Calculated properties

Zr$_2$Ti$_3$N$_5$ (#166), Hf on the Zr site (Hf$_\text{Zr}$), 1 of 8 replaced / r²SCAN / substitution energy 0.0 eV
Co$_3$NiGeSi$_3$ (#146), Cu on the Ge site (Cu$_\text{Ge}$), 1 of 4 replaced / PET-MAD-S 1.6 (machine-learned potential) / substitution energy -0.1 eV
PdPtTe2 (R3m), S substituting for Te (next to 3 Pd), 1 in 14 / PBE+D3(BJ) / substitution energy 0.2 eV
MnSe (R-3m), Ga substituting for Mn, 1 in 14 / PBEsol (remark: doubtful) / substitution energy -0.1 eV